DFT results

La2Si2O7 (P21/c) | HSE06, of the electrons alone, at long wavelengths | optical index n 1.818 | birefringence Δn 0.038 [experiment: La2Si2O7 (phase not stated): refractive index 1.762 (at 589 nm, greatest principal value)]
CsMgCl3 (P63/mmc) | r2SCAN+rVV10 | net spin moment 0.00 μB per atom